Compound; Symmetry; Functional; Remark; Result
4H-SnS2; P63mc; LDA; -; "c33 36.16 GPa; c44 14.00 GPa"
ordered Sn0.25Ge0.125Si0.625; P3m1; TPSS; doubtful: it includes the strain energy of another functional's geometry; formation enthalpy 0.16 eV atom⁻¹